Calculated properties

formula; system; theory; remark; energy relative to AbC AcB stacking [meV per unit cell]; interlayer spacing between the facing atomic planes [Å]
HfSSe (Se/Hf/S, bottom to top) atop monolayer HfSe2, AbC BaC stacking; bottom-up stacking notation, uppercase anions, strained into a commensurate 1×1 cell; rev-vdW-DF2; "not checked against measurements; sensitive to the choice of valence shells"; 2.27; 3.117